{"formula": "amorphous In-Ga-Zn oxide (In:Ga:Zn = 1:4:1)", "case": "O atom (neighbours Ga at 1.81 Å (which has 4 O), Zn at 1.93 Å (4 O), Ga at 2.02 Å (4 O); 2.62 Å from the defect) at interstitial H (charge -1; as H on metal; nearest metals Ga at 1.6 Å, Zn at 2.7 Å, Ga at 3.1 Å, Ga at 3.2 Å and Zn at 3.3 Å)", "xc": "HSE06 ΔSCF on r²SCAN geometries", "remark": "not checked against measurements; a learned potential made the glass; usually not the lowest form at this charge; without the cell's charged background, about 0.2 eV higher per unit of positive charge", "O 1s core-level binding energy shift relative to the O average in the defect-free film [eV]": -0.54}
{"formula": "HfZrO4", "sg": "Pc", "case": "S on O's site, on the O site with 2 Hf + 2 Zr neighbours at a mean 2.19 Å, net spin 0 μB at charge +4 and 1 μB at charge +3, in a metastable form at charge +3", "xc": "r²SCAN + one-dimensional multiphonon theory with HSE06 coupling", "remark": "it has rearranged away from the named sites; one charge is never the lowest (negative U); the carrier changes its orbital on the way; one vibration describes it poorly; from an extrapolated curve; near or past the s-wave limit, so it only shows fast capture; such values missed their lab check badly, and real capture can be far faster", "direct non-radiative multiphonon capture cross-section for electrons at 300 K, defect initially in charge state +4 [cm²]": 5.9e-12}
{"formula": "amorphous InGaZnO_x (In/Ga/Zn molar ratio 4/1/1)", "case": "O atom (bonded to 2 Ga and 1 Zn; 3.28 Å from the defect) at an O vacancy holding one H (charge -1; as H on metal; the missing O was bonded to 2 In, 1 Ga and 1 Zn; nearest metals Zn at 2.0 Å, In at 2.2 Å, In at 2.3 Å, Ga at 2.5 Å and Ga at 3.3 Å)", "xc": "r2SCAN", "remark": "not checked against measurements; a learned potential made the glass; it may ionize in a larger cell; metals trap two of the electrons, and in HSE06 such forms are almost never as stable as charge +1; without the cell's charged background, about 0.2 eV higher per unit of positive charge; with the core hole its sign may differ", "O 1s binding energy shift without final-state effects, relative to the O average in the defect-free film [eV]": 0.31, "initial-state oxygen 1s core-electron binding energy minus that of the same atom without the defect [eV]": -0.03}
{"formula": "heavily doped β-Ga2O3 (C2/m) in which Ti occupies 1.67% of the Ga positions (N_Ti = 6.3×10²⁰ cm⁻³)", "case": "neutral dopant in a periodic supercell, site coordinated by 6 O, undoped r2SCAN lattice parameters, without SOC", "xc": "TASK on r²SCAN geometries", "remark": "not checked against measurements", "lowest min.-spin Ti d-level centroid in the CB, E − E_VBM [eV]": 6.04, "E_min(Ti d, minority spin, CB) − E_VBM [eV]": 5.93, "maximum energy of the lowest minority-spin Ti d-like conduction-band resonance above E_VBM [eV]": 6.21, "filling of the lowest minority-spin Ti d level in the conduction band [%]": 0.0, "Ti weight of the lowest minority-spin Ti d level in the conduction band [%]": 75}
{"formula": "monoclinic ZrO2", "sg": "P21/c", "case": "La on Zr's site next to Y on Zr's site, charge -1, spin 1/2, about C1 symmetry, nucleus: Zr with 7 O at 2.05 to 2.25 Å, 3.07 Å from the atom with the most spin", "xc": "r²SCAN on HSE06 geometries", "remark": "this charge is never the stable one; the isotropic part is numerically unsure by about 3 MHz; the isotropic part lacks core polarization; in a test radical the isotropic part was over 25% off the all-electron value", "⁹¹Zr Fermi contact term A_iso [MHz]": 3.93}
{"formula": "Si4O5N2 on Si(001)", "case": "Si atom (bonded to 2 O at 1.62 to 1.63 Å and 2 Si at 2.37 to 2.42 Å; bonded to the added O; 0.9 Å into the Si from the interface) at a regular Si-Si bond with added O (charge 0; 0.9 Å into the Si from the interface) in a stack", "xc": "r²SCAN ΔSCF on HSE06 geometries", "remark": "atoms' shifts narrowly missed their lab check; one small model of the interface; the frozen core made Si's shifts 12% too large in test molecules", "Si 2p binding energy minus its mean over interior atoms of the silicon without the defect [eV]": 1.89}
{"formula": "polar o-HfO2 co-doped on the cation sublattice with Al (6.25%) and V (6.25%)", "case": "stress-free, one SQS (Hf28Al2V2O64), homogeneous switching, polar layers become spacers and spacers become polar", "xc": "r²SCAN+rVV10", "remark": "this method missed its lab check; real films switch at far lower fields", "intrinsic switching field from the maximum slope of the energy path, forward [MV/cm]": 6.4, "backward intrinsic coercive field (maximum-slope estimate from the switching path) [MV/cm]": 7.1}
{"formula": "Ge(111), with one H on each top Ge atom", "case": "ordered monolayer of the alkene C12H7F17 (Ge-H* + R-CH=CH2 → Ge-CH2CH2R*, R = 1H,1H,2H,2H-perfluorodecyl)", "xc": "r²SCAN+rVV10 on rev-vdW-DF2 geometries", "remark": "this kind of calculation missed its lab check", "most favourable monolayer density in terms of energy per molecule (of 2.41, 2.89 and 3.61) [molecules/nm²]": 2.89}
{"formula": "aqueous cleavage of the Si-Si bond of Si(OH)3-SiH2BH3⁻ (a cluster model of boron-doped silicon) by water", "case": "+3 explicit H2O, pure H2O, associative", "xc": "PBE0-D3(BJ)/SMD//B3LYP-D4", "remark": "this method missed its lab check", "reactant-complex free energy at 25 °C, referenced to the free reactants [kJ mol⁻¹]": 3.5, "relative Gibbs free energy of TS1 (Si-O bond forming and 2 H transfers, 25 °C, separated reactants set to zero) [kJ mol⁻¹]": 103.4, "G(adduct intermediate) − G(separated reactants) at 25 °C [kJ mol⁻¹]": 102.2, "ΔG‡ measured from the separated reactants at 25 °C (TS2: Si–Si scission and H transfer) [kJ mol⁻¹]": 150.2, "Gibbs free energy of the product complex relative to the separated reactants at 25 °C [kJ mol⁻¹]": -85.2}
{"formula": "V_Ga close to the interface of Al2O3 on the Ga-terminated (001) face of GaAs", "case": "site 0.1 Å inside GaAs from interface 1, where the upper (001) face of GaAs, terminated by cations, meets Al2O3, with 2 As and 3 O nearest neighbours", "xc": "HISS", "remark": "one site in one model; includes a wider rearrangement of the stack; not converged with the cell's size; the same calculation in HSE06 missed its lab check", "spacing of the (q/q−1) and (q+1/q) charge transition levels, U_eff = ε(q/q−1) − ε(q+1/q), at q = -1 [eV]": 0.63, "spacing of the (q/q−1) and (q+1/q) charge transition levels, U_eff = ε(q/q−1) − ε(q+1/q), at q = -2 [eV]": -0.21}
{"formula": "SiH3(NMe2) adsorbed on diamond(111), with one H on each top C atom", "case": "molecular adsorption, coverage 1.14 nm⁻²", "xc": "r²SCAN+rVV10", "closest-contact distance between adsorbate N and surface H atoms not bonded to each other [Å]": 2.79}
{"formula": "the reaction CoI* → Co* + I* on Co(0001)", "xc": "harmonic transition-state theory on r²SCAN+rVV10//rev-vdW-DF2", "remark": "the same calculation in rev-vdW-DF2 missed its lab check on barriers", "log10 kf(200 °C) in s⁻¹": 10.6, "log10 kf(300 °C) in s⁻¹": 10.9, "log10 kf(400 °C) in s⁻¹": 11.1, "log10 of the reverse rate constant in s⁻¹ at 300 °C, per site at unit coverages": 10.1}
{"formula": "pristine GaN (10-10) facet", "case": "C atom (bonded to H and 2 C, and to Ga of the surface) of intact adsorbed acetylacetone (enol), at a coverage of 1.01/nm²", "xc": "r²SCAN ΔSCF on r²SCAN+rVV10 geometries", "remark": "not checked against measurements; at best metastable, as a reacted form is lower", "C 1s BE shift (ref. C bound to H and 2 C in Hacac vapor) [eV]": -0.91, "initial-state part of the C 1s shift (relative to C bonded to H and 2 C in gaseous Hacac) [eV]": 0.88, "final-state (screening) part of the C 1s shift (relative to C bonded to H and 2 C in gaseous Hacac) [eV]": -1.79}
{"formula": "SiCl3OC(CH3)(CHC(CH3)(O)) adsorbed on Ni/Si-terminated NiSi(010) (axes b < a < c)", "xc": "detailed balance with unit sticking on rev-vdW-DF2", "remark": "this method missed its lab check on binding energies; a lower, chelated state may have been missed", "log10 of the thermal desorption rate constant k_des in s⁻¹ at 200 °C": -5.3, "log10 of the thermal desorption rate constant k_des in s⁻¹ at 300 °C": -0.9, "log10 of the thermal desorption rate constant k_des in s⁻¹ at 400 °C": 2.2}
{"formula": "B–O bond cleavage in B(OH)2-OSi(OH)3 (a borosilicate glass cluster model) by HF2⁻ in aqueous solution", "case": "with 6 extra explicit water molecules and 1 M etchant, via an associative route", "xc": "r²SCAN-D4/SMD//B3LYP-D4", "remark": "this method missed its lab check", "reactant-complex free energy at 25 °C, referenced to the free reactants [kJ mol⁻¹]": -0.2, "ΔG‡(TS1) vs. separated reactants (B–F formation, 25 °C) [kJ mol⁻¹]": 24.1, "relative Gibbs energy of intermediate 1 (adduct, 25 °C, separated reactants = 0) [kJ mol⁻¹]": -2.9, "free energy of intermediate 2 (an adduct) with respect to the isolated reactants at 25 °C [kJ mol⁻¹]": 14.7, "G(TS3, B-O breaking) − ΣG(isolated reactants) at 25 °C [kJ mol⁻¹]": 24.3, "Gibbs free energy of the product complex relative to the separated reactants at 25 °C [kJ mol⁻¹]": 6.5}
{"formula": "carborundum", "sg": "F-43m", "case": "C-site O at the 90° Si-core Shockley partial, Burgers vector 1/6⟨112⟩, line along ⟨110⟩, glide plane (111), core structure: glide set, with the double-period reconstruction, one defect per 12.3 Å of line", "xc": "r2SCAN", "remark": "this method missed its lab check in Si", "defect–dislocation interaction energy at defect charge q = +2, with attraction counted as positive [eV]": 0.78, "defect–dislocation interaction energy at defect charge q = +1, with attraction counted as positive [eV]": 1.06, "defect–dislocation interaction energy at defect charge q = 0, with attraction counted as positive [eV]": 1.52}